## K4ZnAs2 (space group R-3m), neutral Zn vacancy
DFT-r2SCAN results
change of the net moment by a vacancy: 0.00 μB

## Cu₂BeGeTe₄ (space group I4̄), neutral Cu vacancy (VCu)
DFT-r2SCAN results
change of the net moment by a vacancy: 0.00 μB